Formula & Space group & Theory & Result \\
\hline
InSn$_4$ & Cmmm, No. 65 & DFT (r2SCAN) & resistivity times mean free path along worst axis 10.8 ×10⁻¹⁶ Ω m² \\
Tb$_2$Ni$_2$Zn & Immm, No. 71 & DFT (r2SCAN) & colour CIELAB (L*) 79; colour CIELAB (a*) 0.00; colour CIELAB (b*) -1; colour CIELAB (C*) 1 \\